DFT results

Compound & Space group & Theory & μ_0M_s [T] & Degree of spin polarisation at the Fermi energy [%] \\
\hline
V2Rh3Pt4 & C2/m, no. 12 & r2SCAN & 0.077 & 5 \\